Calculated properties

Ti2CuPd5 (space group I4/mmm, No. 139), -1.2% (001) biaxial strain; TASK; net spin moment: 0.16 Bohr magnetons per atom
chalcostibite CuSbS2, (001) plane strained biaxially by -2.4%, remaining dimensions unchanged; r²SCAN; strain energy per atom: 10.52 meV atom⁻¹; average of the two in-plane principal stresses (tension taken as positive): -3.559 GPa
Mn4GaAl (space group Cmmm, No. 65), -2.4% (001) biaxial strain; PET-OMat-S (machine-learned potential); lowest q = 0 optical phonon frequency ν_opt (minus sign if imaginary): 209.5 cm⁻¹
Y4InAl (space group P-6m2, No. 187); PET-OMat-S (machine-learned potential); lowest q = 0 optical phonon frequency ν_opt (minus sign if imaginary): 74.58 cm⁻¹
Zn2GeSiSbP3 (space group P1, No. 1); rev-vdW-DF2; average electron effective mass: 0.18 m0
A15 Fe, (001) plane strained biaxially by +2.4%, remaining dimensions unchanged; PBEsol+SOC; density of states within about 0.2 eV of the Fermi energy: 1.124 states/eV per atom; largest magnitude of the atomic orbital moment μL: 0.049 Bohr magnetons
PtSiP2 (space group P-4m2, No. 115); PET-OMat-S (machine-learned potential); E_form: -0.34 eV/atom
V5NbC2N4 (space group Amm2, No. 38); MACE-MPA-0 (machine-learned potential); cell volume per atom: 9.7 A^3/atom
SnHg3ZnTe5 (space group R3m, No. 160); HSE06; average electron effective mass: 0.12 m0
BaPdInSn2 (space group I4mm); r²SCAN; density of states within about 0.2 eV of the Fermi energy: 0.359 states/eV per atom; isotropically averaged Drude plasma energy: 3.983 eV; unscreened plasma energy in the basal plane: 3.924 eV; Drude plasma frequency for light polarized along c: 4.099 eV; (ρλ)_avg over directions: 23.76 10⁻¹⁶ Ω m²; basal-plane ρλ: 24.43 10⁻¹⁶ Ω m²
Hf2WNi (space group P4/mmm, No. 123), cell parameters taken from Ti2WNi; HSE06; density of states within about 0.2 eV of the Fermi energy: 0.593 states/eV per atom; average electron speed at the Fermi level: 4.929 10⁵ m/s
Mg5ZnO6 (space group P-6m2), at 8 GPa; r²SCAN; cell volume per atom: 10.5 A^3/atom
Hg3ZnTe4 (space group Amm2, No. 38), 4 GPa; HSE06; cell volume per atom: 31.2 A^3/atom
Y3Sb2Te (space group P-3m1, No. 164); r²SCAN; density of states within about 0.2 eV of the Fermi energy: 0.294 states/eV per atom; Voigt–Reuss–Hill shear modulus: 39.03 GPa; E_VRH: 97.04 GPa; elastic constant C11: 112.9 GPa; elastic constant C12: 32.58 GPa; elastic constant C13: 44.70 GPa
Cs2Ga2BrCl5 (space group P1), -1% biaxial strain in the (001) plane; PBEsol (remark: without LO-TO splitting); highest Γ-point phonon frequency: 357 cm⁻¹
BaYSe2F (space group P4/mmm); PBEsol; θD from the mean sound velocity: 283.9 K